Simulation summary

interstitial H in amorphous Ga2O3 (180-atom sample no. 7) was studied in DD-PBE0 (remark: a learned potential made the glass; not checked against measurements), where its transition level below conduction band (+1/-1, between each charge's most stable site, counting only the hydride at -1) equals 0.23 eV and its transition level below conduction band (+1/-1, between each charge's most stable site) equals 0.64 eV. An In atom (with a share of the trapped electrons; neighbours O at 2.10, 2.17, 2.25, 2.28 and 2.37 Å; nearest metal In at 2.94 Å; 5.31 Å from the defect) at interstitial H (charge -1; as a hydroxyl; nearest metals In at 2.5 Å, In at 2.5 Å, In at 2.6 Å, In at 2.8 Å and In at 2.8 Å) in amorphous In2O3 was studied in r2SCAN (remark: not checked against measurements; a learned potential made the glass; it may ionize in a larger cell; metals trap two of the electrons, and in HSE06 such forms are almost never as stable as charge +1; includes a lasting rearrangement of the glass; without the cell's charged background, about 0.2 eV higher per unit of positive charge; with the core hole its sign may differ), where its initial-state In 1s binding-energy shift (relative to its element's mean in the defect-free film) equals 0.21 eV and its initial-state In 1s binding-energy shift (relative to the same atom without the defect) equals 0.72 eV. TaF4 adsorbed on Al-terminated Al3Ta(110) was studied in rev-vdW-DF2 (remark: this method missed its lab check), where its adsorption energy (negative if bound) equals -3.09 eV and its formation energy (against Ta(s), HF(g) and H2(g)) equals -5.97 eV. Within transition-state theory on rev-vdW-DF2//r2SCAN+rVV10, the reaction phenol → OPh* + H* (by O-H scission) on bare Ru(0001) slab (at a gas pressure of 10 Pa, in a 1.01 nm² simulation cell) (remark: this method missed its lab check on sticking probabilities) is found to have a Arrhenius activation energy of the reaction from the adsorbed state (250 °C) of 0.20 eV, a log10 of the rate constant of the reaction from the adsorbed state in s⁻¹ (250 °C) of 10.8, a log10 of the reverse rate constant in s⁻¹ (250 °C) of 3.0 and a log10 of the reaction probability per collision (250 °C) of 0.0. The reaction N-H* + Hf(MeCp)2Me(OMe) → N-Hf(MeCp)2(OMe)* + CH4 (Hf(MeCp)2Me(OMe) = methoxo(methyl)bis(methylcyclopentadienyl)hafnium) at a full inhibitor layer of acetylacetone (enol) (bound by Hacac + NH2* → C5H7O2* + NH3; 3.4 per nm²) on amorphous Si₃N₄ surface with 4.3 NH₂ nm⁻² and 4.3 NH nm⁻² (at a gas pressure of 10 Pa, in a 1.16 nm² simulation cell) was studied in transition-state theory on rev-vdW-DF2//r2SCAN+rVV10 (remark: not checked against measurements; from a constrained structure, not a true saddle; its edge-sharing tetrahedra may be unusually reactive; one patch of a glass that a learned potential made; the slab has a lower form; with estimated vibrations), where its log10 of the rate constant of the reaction from the adsorbed state in s⁻¹ (250 °C) equals -65.0. The band of the Mo-F stretch of F bonded to Mo (mixed with the bend of OH bonded to two Al; the higher in wavenumber of 2 such; one mode per cell) at the reacting site before the step O-H* + O-MoF5* → (O)2MoF4* + HF (earlier: MoF6 binds at O-H and loses F as HF) on hydroxylated α-Al₂O₃(0001) surface with 15.3 bridging OH groups per nm² (1.4 nm² supercell) was studied in r2SCAN+rVV10, where its mean length of the stretching bonds equals 1.867 Å, its Cartesian force constant between the bond's two atoms (along the bond) equals 20.9 eV/Å² and its share of the named motion in the band equals 66 %. The reaction OH(surface) + HF(g) → F(surface) + H2O(g) on hydroxylated rutile SnO2(110), with 4.7 terminal OH and 4.7 bridging OH per nm², after replacing 7.0 OH per nm² by F (surface unit cell of 1.29 nm²) was studied in HSE06//r2SCAN+rVV10 (remark: not checked against measurements; sensitive to the slab's thickness), where its mean reaction energy (from zero up to this coverage) equals -0.11 eV and its mean reaction energy (from 4.7 per nm² up to this coverage) equals 0.16 eV. Within scalar-relativistic r2SCAN, a free pair of neutral rhenium and platinum atoms (pair energy minus the sum of the isolated-atom energies, lowest state found) (remark: not checked against measurements; lacks spin-orbit coupling, which matters here) is found to have an interaction energy (1.8 Å apart) of 1.748 eV, an interaction energy (2 Å apart) of -2.726 eV and an interaction energy (2.2 Å apart) of -3.947 eV.